Calculations on Cr substituting for Ga (Cr$_{\mathrm{Ga}}$) in gallium phosphide (charge -2, spin 5/2, about Td symmetry, nucleus: P with 4 Ga at 2.35 to 2.36 Å, 9.74 Å from the atom with the most spin, mean of 12 alike) with PBEsol on HSE06 geometries (remark: the isotropic part lacks core polarization; in a test radical the isotropic part was over 25% off the all-electron value) yield an isotropic ³¹P hyperfine coupling a of 2.55 MHz and an axial ³¹P hyperfine coupling b (A∥ = a + 2b) of 0.11 MHz. Calculations on a complex of a P antisite on the In site and an In vacancy defect (P$_{\mathrm{In}}$–Vac$_{\mathrm{In}}$) in indium phosphide (charge 0, spin 1/2, about Cs symmetry, nucleus: P with 4 In at 2.56 to 2.58 Å, 4.07 Å from the atom with the most spin, mean of 2 alike) with PBEsol on HSE06 geometries (remark: a lower, rearranged state exists; the isotropic part lacks core polarization; in a test radical the isotropic part was over 25% off the all-electron value) yield an isotropic ³¹P hyperfine coupling a of 30.3 MHz and an axial ³¹P hyperfine coupling b (A∥ = a + 2b) of 16.7 MHz.